Calculated properties

We ran GGA-PBEsol on Li2Sc3Zn in P4/mmm and found that its single-crystal elastic constant C33 is 55.83 GPa, its single-crystal elastic constant C44 is 34.08 GPa, its Poisson's ratio from the Hill-averaged bulk and shear moduli is 0.273, its isotropic aggregate VP is 5.124 km/s, its polycrystalline transverse sound velocity is 2.861 km/s and its Debye temperature from elastic wave velocities is 351.6 K.

We ran HSE on GeLaPRu2 in I4mm and found that its single-crystal elastic constant C33 is 159.6 GPa, its single-crystal elastic constant C44 is 90.85 GPa, its Poisson's ratio from the Hill-averaged bulk and shear moduli is 0.221, its isotropic aggregate VP is 5.562 km/s, its polycrystalline transverse sound velocity is 3.330 km/s and its Debye temperature from elastic wave velocities is 421.6 K.

When AuCNb2 in P63/mmc is calculated with GGA-PBEsol, the single-crystal elastic constant C33 is 338.2 GPa, the single-crystal elastic constant C44 is 72.47 GPa, the Poisson's ratio from the Hill-averaged bulk and shear moduli is 0.326, the isotropic aggregate VP is 5.390 km/s, the polycrystalline transverse sound velocity is 2.739 km/s and the Debye temperature from elastic wave velocities is 373.7 K.

We ran GGA-PBEsol on Nb3Ta4Ti in P4/mmm and found that its single-crystal elastic constant C33 is 248.9 GPa, its single-crystal elastic constant C44 is 45.12 GPa, its Poisson's ratio from the Hill-averaged bulk and shear moduli is 0.383, its isotropic aggregate VP is 4.443 km/s, its polycrystalline transverse sound velocity is 1.938 km/s and its Debye temperature from elastic wave velocities is 251.3 K.

We ran HSE on B2LaPRh2 in I4/mmm and found that its single-crystal elastic constant C33 is 200.1 GPa, its single-crystal elastic constant C44 is 7.28 GPa and its Poisson's ratio from the Hill-averaged bulk and shear moduli is 0.370.

When CuLiS4Sc2 in I-42m is calculated with optB88-vdW, the single-crystal elastic constant C33 is 59.17 GPa, the single-crystal elastic constant C44 is 15.92 GPa, the Poisson's ratio from the Hill-averaged bulk and shear moduli is 0.413, the isotropic aggregate VP is 4.948 km/s, the polycrystalline transverse sound velocity is 1.906 km/s and the Debye temperature from elastic wave velocities is 230.1 K.

When CsLiS in P-6m2 is calculated with GGA-PBEsol, the single-crystal elastic constant C33 is 52.87 GPa, the single-crystal elastic constant C44 is 13.54 GPa, the Poisson's ratio from the Hill-averaged bulk and shear moduli is 0.246, the isotropic aggregate VP is 3.635 km/s, the polycrystalline transverse sound velocity is 2.110 km/s and the Debye temperature from elastic wave velocities is 234.1 K.

When Al2Ga2NP3 in R3m is calculated with GGA-PBEsol, the single-crystal elastic constant C33 is 212.6 GPa, the single-crystal elastic constant C44 is 44.03 GPa, the Poisson's ratio from the Hill-averaged bulk and shear moduli is 0.282, the theoretical Vickers hardness (Hv, empirical model) is 7.542 GPa, the isotropic aggregate VP is 6.841 km/s and the polycrystalline transverse sound velocity is 3.767 km/s.

When CaO8SrW2 in I-4 is calculated with GGA-PBEsol, the single-crystal elastic constant C33 is 114.1 GPa, the single-crystal elastic constant C44 is 29.68 GPa, the Poisson's ratio from the Hill-averaged bulk and shear moduli is 0.312, the isotropic aggregate VP is 4.336 km/s, the polycrystalline transverse sound velocity is 2.264 km/s and the Debye temperature from elastic wave velocities is 315.9 K.

When CaCu2Ga3 in P6/mmm is calculated with GGA-PBEsol, the single-crystal elastic constant C33 is 200.7 GPa, the single-crystal elastic constant C44 is 58.68 GPa, the Drude plasma energy ħω_p averaged over directions is 6.170 eV, the free-carrier plasma energy in the ab plane is 6.213 eV, the free-carrier plasma energy in the c direction is 6.081 eV and the (ρλ)_avg over directions is 12.83 10⁻¹⁶ Ω m².

We ran GGA-PBEsol on CaCo2PbSi in I4mm and found that its single-crystal elastic constant C33 is 105.2 GPa, its single-crystal elastic constant C44 is 56.93 GPa, its Poisson's ratio from the Hill-averaged bulk and shear moduli is 0.265, its isotropic aggregate VP is 4.496 km/s, its polycrystalline transverse sound velocity is 2.541 km/s and its Debye temperature from elastic wave velocities is 324.2 K.

We ran Hartree-Fock on AgCdNaS4Si in I-4 and found that its single-crystal elastic constant C33 is 62.77 GPa, its single-crystal elastic constant C44 is 15.95 GPa, its Poisson's ratio from the Hill-averaged bulk and shear moduli is 0.325, its isotropic aggregate VP is 4.473 km/s, its polycrystalline transverse sound velocity is 2.277 km/s and its Debye temperature from elastic wave velocities is 258.1 K.

We ran GGA-PBEsol on CsO4Rb2Tc in I-4 and found that its single-crystal elastic constant C33 is 23.09 GPa, its single-crystal elastic constant C44 is 10.89 GPa, its Poisson's ratio from the Hill-averaged bulk and shear moduli is 0.344, its isotropic aggregate VP is 3.022 km/s, its polycrystalline transverse sound velocity is 1.476 km/s and its Debye temperature from elastic wave velocities is 176.2 K.

When ZnPtNi2N in P4/mmm is calculated with r²SCAN, the single-crystal elastic constant C33 is 230.6 GPa, the single-crystal elastic constant C44 is 49.57 GPa, the highest Γ-point phonon frequency of the simulation cell is 575.9 cm⁻¹, the Poisson's ratio from the Hill-averaged bulk and shear moduli is 0.363, the isotropic aggregate VP is 5.040 km/s and the polycrystalline transverse sound velocity is 2.337 km/s.

When AgCu3MgSn in R3m is calculated with GGA-PBEsol, the single-crystal elastic constant C33 is 174.6 GPa, the single-crystal elastic constant C44 is 47.21 GPa, the Poisson's ratio from the Hill-averaged bulk and shear moduli is 0.298, the isotropic aggregate VP is 4.687 km/s, the polycrystalline transverse sound velocity is 2.515 km/s and the Debye temperature from elastic wave velocities is 336.7 K.

We ran GGA-PBEsol on MgSb2Si in I-42d and found that its single-crystal elastic constant C33 is 54.69 GPa, its single-crystal elastic constant C44 is 27.51 GPa, its Poisson's ratio from the Hill-averaged bulk and shear moduli is 0.321, its isotropic aggregate VP is 4.211 km/s, its polycrystalline transverse sound velocity is 2.164 km/s and its Debye temperature from elastic wave velocities is 232.2 K.